{"formula": "ordered SnS1.5Se0.5", "sg": "Cm", "case": "2D slab, 1 layer", "xc": "r2SCAN+D3(BJ)", "cleavage energy [J/m^2]": 0.28}
{"formula": "ordered AlSe0.5S0.5", "sg": "P6_3mc", "case": "2D slab, 3 layers", "xc": "LDA", "cleavage energy [J/m^2]": 0.15}
{"formula": "MoSTe", "sg": "P3m1", "case": "2D slab, 1 layer", "xc": "PBE+D3(BJ)", "cleavage energy [J/m^2]": 0.62}
{"formula": "PbSnSe2Te", "sg": "R3m", "case": "sheet, 2 layers", "xc": "r2SCAN+rVV10", "cleavage energy [J/m^2]": 0.39}
{"formula": "ordered InTe0.25Se0.25S0.5", "sg": "Cm", "case": "2D slab, 1 layer", "xc": "r2SCAN+D3(BJ)", "cleavage energy [J/m^2]": 0.23}
{"formula": "ordered InTe0.5Se0.5", "sg": "P6_3mc", "case": "2D slab, 2 layers", "xc": "MACE-MPA-0+D3(BJ) (machine-learned potential)", "cleavage energy [J/m^2]": 0.31}
{"formula": "3R-MoSe2", "sg": "R3m", "case": "2D slab, 4 layers", "xc": "PET-OMAD-S+D3(BJ) (machine-learned potential)", "cleavage energy [J/m^2]": 0.91}
{"formula": "ordered GeSe0.5Te0.5", "sg": "Pmc2_1", "case": "2D slab, 3 layers", "xc": "rev-vdW-DF2", "remark": "doubtful: the cells may differ in a second way, such as a distortion that only some of them made, so their differences needn't come from the stated change", "cleavage energy [J/m^2]": 0.42}
{"formula": "SnBiSbTe4", "sg": "R3m", "case": "2D slab, 1 layer", "xc": "rev-vdW-DF2", "cleavage energy [J/m^2]": 0.35}
{"formula": "ordered GaTe0.5Se0.5", "sg": "P6_3mc", "case": "2D slab, 4 layers", "xc": "PET-MAD-S 1.6+D3(BJ) (machine-learned potential)", "cleavage energy [J/m^2]": 0.31}
{"formula": "BiSbSeTe2", "sg": "P2_1/m", "case": "2D slab, 2 layers", "xc": "MACE-MPA-0+D3(BJ) (machine-learned potential)", "cleavage energy [J/m^2]": 0.43}
{"formula": "TaIrS4", "sg": "Pmn2_1", "case": "2D slab, 1 layer", "xc": "PET-OMat-S+D3(BJ) (machine-learned potential)", "cleavage energy [J/m^2]": 0.47}
{"formula": "TiSnS4", "sg": "C2/m", "case": "2D slab, 2 layers", "xc": "PBE+D3(BJ)", "cleavage energy [J/m^2]": 0.41}
{"formula": "TaSnSe4", "sg": "C2/m", "case": "2D slab, 1 layer", "xc": "PBE+D3(BJ)", "cleavage energy [J/m^2]": 0.46}
{"formula": "InGaS2", "sg": "R3m", "case": "sheet, 2 layers", "xc": "r2SCAN+D3(BJ)", "cleavage energy [J/m^2]": 0.28}
{"formula": "TiSSe", "sg": "P3m1", "case": "2D slab, 1 layer", "xc": "PBE+D3(BJ)", "cleavage energy [J/m^2]": 0.54}
{"formula": "NbS2", "sg": "P6_3mc", "case": "2D slab, 1 layer", "xc": "PBE+D3(BJ)", "cleavage energy [J/m^2]": 0.56}
{"formula": "skippenite (Bi2Se2Te)", "sg": "R-3m", "case": "2D slab, 2 layers", "xc": "PET-OMat-S+D3(BJ) (machine-learned potential)", "cleavage energy [J/m^2]": 0.35}
{"formula": "InTe", "sg": "P6_3/mmc", "case": "2D slab, 2 layers", "xc": "SevenNet-0+D3(BJ) (machine-learned potential)", "cleavage energy [J/m^2]": 0.33}
{"formula": "rhombohedral graphite (C)", "sg": "R-3m", "case": "sheet, 2 layers", "xc": "vdW-DF-C09", "cleavage energy [J/m^2]": 0.97}
{"formula": "ordered W0.5Mo0.5Se2", "sg": "Pmmn", "case": "2D slab, 1 layer", "xc": "CHGNet 0.3.0+D3(BJ) (machine-learned potential)", "cleavage energy [J/m^2]": 0.52}
{"formula": "ordered InSe0.5S0.5", "sg": "P-3m1", "case": "2D slab, 3 layers", "xc": "PBE+D3", "cleavage energy [J/m^2]": 0.30}
{"formula": "ordered Sn0.5Si0.5STe", "sg": "Pm", "case": "2D slab, 3 layers", "xc": "LDA", "cleavage energy [J/m^2]": 0.23}
{"formula": "HfSSe", "sg": "P3m1", "case": "sheet, 2 layers", "xc": "PBE+D3(BJ)", "cleavage energy [J/m^2]": 0.43}
{"formula": "alpha-TiBr3", "case": "2D slab, 2 layers", "xc": "PBE+D3(BJ)", "cleavage energy [J/m^2]": 0.27}
{"formula": "WAsBr", "sg": "P6_3mc", "case": "2D slab, 1 layer", "xc": "r2SCAN+D3(BJ)", "cleavage energy [J/m^2]": 0.62}
{"formula": "2H-WS2", "case": "2D slab, 1 layer", "xc": "rev-vdW-DF2", "cleavage energy [J/m^2]": 0.38}
{"formula": "Hf3SnSe2S6", "sg": "C2/m", "case": "2D slab, 2 layers", "xc": "PBE+D3(BJ)", "cleavage energy [J/m^2]": 0.39}
{"formula": "NbSe2", "sg": "P6_3/mmc", "case": "2D slab, 4 layers", "xc": "PBE+D3(BJ)", "cleavage energy [J/m^2]": 0.67}
{"formula": "Sb2SeTe2", "sg": "Pm", "case": "sheet, 1 layer", "xc": "PBE+D3(BJ)", "cleavage energy [J/m^2]": 0.43}
{"formula": "InGaSe2", "sg": "R3m", "case": "sheet, 3 layers", "xc": "PET-MAD-S 1.6+D3(BJ) (machine-learned potential)", "cleavage energy [J/m^2]": 0.32}
{"formula": "GaSe", "sg": "P-6m2", "case": "2D slab, 4 layers", "xc": "LDA", "cleavage energy [J/m^2]": 0.15}